First-principles data

Formula  Space group  System  Method  Remark  Result
AuO  C2/m  -  sX-LDA  -  median energy of the optical transitions 3.432 eV
GeS₄Si  I4̄  1 + 1 superlattice  optB88-vdW  doubtful: it relaxed to a cell whose proportions differ from the given one's by over 8%  bulk modulus 30 GPa
CoPd₆Zn  P6̄m2  1 + 1 superlattice  HSE06 hybrid DFT  doubtful: it includes the strain energy of another functional's geometry  formation energy -0.29 eV/atom
BiLuO₂Y  Cmme  2 + 2 superlattice  r2SCAN meta-GGA  -  density of states within about 0.4 eV of the Fermi level 0.082 states/eV per atom
Cu₃In  Pm3̄m  -  r2SCAN meta-GGA  -  formation energy 0.03 eV/atom
As₂In₂KNa  P2₁/m  2 + 2 superlattice  PBE0  -  calculated band gap 1.57 eV
Na2SrCaSb2  P-4m2  2 + 2 superlattice  GW (G₀W₀@r2SCAN)  -  calculated band gap 2.55 eV
As₂LaO₂YZn₂  P4mm  1 + 1 superlattice  r2SCAN+rVV10  -  formation energy -2.10 eV/atom
Al₄GaGeMn₂  P6̄m2  1 + 1 superlattice  PBEsol+SOC  -  density of states within about 0.4 eV of the Fermi level 0.697 states/eV per atom; largest spin moment on one atom 0.925 μB; largest orbital moment on one atom, in size 0.092 μB
As₂Nb₂SiSn  P2₁/m  2 + 2 superlattice  r2SCAN meta-GGA  -  volume 18.0 Å³/atom
Fe₄TiZn  F4̄3m  -  SevenNet-l3i5 (machine-learned potential)  -  volume 12.5 Å³/atom
MoWN2  P-6m2  1 + 1 superlattice  MS2  -  density of states within about 0.4 eV of the Fermi level 0.558 states/eV per atom
MnSeTe  -  sheet, two layers, parallel, Se over Te  HSE06 hybrid DFT  doubtful  work function 4.88 eV
Bi₂CoLa  P4/nmm  -  EV93  -  net magnetic moment 0.27 μB/atom
Ag₃Ba₄Cu₃  P2/m  1 + 1 superlattice  r2SCAN meta-GGA  -  mean distance from Cu to its 3 nearest neighbours 2.856 Å; mean distance from Ag to its 3 nearest neighbours 2.966 Å
CCr₂N  C2/m  2 + 2 superlattice  DFT (PBEsol)  -  formation energy -0.43 eV/atom